Calculated properties

DFT (r2SCAN) gives the (110) surface of HfO2 [Pca21] (ending in 2 O over O) a surface energy of 1.80 J/m².
DFT (r2SCAN) predicts that the Ni4Hf3Sb4(101) surface [#121] (top layer a half-occupied layer of Sb, then Ni) has a surface energy of 1.62 J/m².
DFT (r2SCAN) predicts that the AgCaSb(100) surface [#62] (top layer Ca, then Ag) (remark: The ionisation energy lies outside the usual range, so it may be wrong) has a surface energy of 0.74 J/m².
DFT (r2SCAN) predicts that the (001) surface of perovskite SrHfS3 [Pnma] (ending in 2 S over S) has a surface energy of 0.68 J/m².
DFT (r2SCAN) predicts that the Sn2MgO3(100) surface [#62] (top layer O, then MgSn and Sn) has a surface energy of 0.58 J/m².
DFT (r2SCAN) gives the ordered Ba1.5Ca0.5Si(011) surface [#72] (top layer Si, then Ba) a surface energy of 0.55 J/m².
r2SCAN+U gives the MnNaCs2F6(11-1) surface [#12] (top layer Cs, then F) a surface energy of 0.27 J/m².
r2SCAN+rVV10 gives the C12H12Br3N2Sb(001) surface [#2] (top layer Br, then 2 H) a surface energy of 0.13 J/m².
DFT (r2SCAN) predicts that the NiTi4C2(130) surface [#63] (top layer TiNi, then 2 Ti) has a surface energy of 2.11 J/m².
DFT (r2SCAN) predicts that the (100) surface of YScIr2 [P4/mmm] (ending in half a plane of Ir over YSc) has a surface energy of 2.01 J/m².
DFT (r2SCAN) predicts that the tetragonal YSi2(103) surface (top layer Si, then YSi) has a surface energy of 0.68 J/m².
DFT (r2SCAN) predicts that the Te2O5(001) surface [#4] (top layer O, then Te) has a surface energy of 0.55 J/m².
DFT (r2SCAN) gives the ZnTeF6(11-20) surface [#148] (top layer 2 F, then F) a surface energy of 0.12 J/m².
DFT (r2SCAN) gives the (001) surface plane of strontianite (SrCO3) [#62] (top layer SrO, then 2 O) a surface energy of 0.70 J/m².
DFT (r2SCAN) predicts that the InLaTeO6(10-12) surface [#163] (top layer O, then 2 O) has a surface energy of 1.03 J/m².
DFT (r2SCAN) predicts that the (0001) surface of beta-YAl3 [R-3m] (ending in Y over 3 Al) has a surface energy of 1.34 J/m².
DFT (r2SCAN) predicts that the Ir2Y5O12(100) surface [#12] (top layer 2 Y, then 2 O) has a surface energy of 1.58 J/m².
DFT (r2SCAN) predicts that the β-Cu3Ti(001) surface (top layer 2 Cu, then Cu) has a surface energy of 1.93 J/m².
r2SCAN+rVV10 predicts that the Bi2LaLi(001) surface [#129] (top layer a half-occupied layer of Bi, then La) has a surface energy of 0.95 J/m².
DFT (r2SCAN) gives the corundum-type Ti2O3(0001) surface [#167] (top layer Ti, then 3 O) a surface energy of 1.84 J/m².
DFT (r2SCAN) gives the WBi2O6(20-1) surface [#12] (top layer 2 O, then O) a surface energy of 0.54 J/m².
DFT (r2SCAN) gives the D019 GaTi3(0001) surface (top layer GaTi3, then GaTi3) a surface energy of 2.10 J/m².
DFT (r2SCAN) gives the CrNbSi(10-10) surface [#189] (top layer Nb, then Si) a surface energy of 2.79 J/m².
In experiments on Pb (Fm-3m), the mean surface energy is 0.56 J/m² (generally measured just below the melting point). DFT (r2SCAN) gives the fcc Pb(110) surface (top layer Pb, then Pb) a surface energy of 0.34 J/m².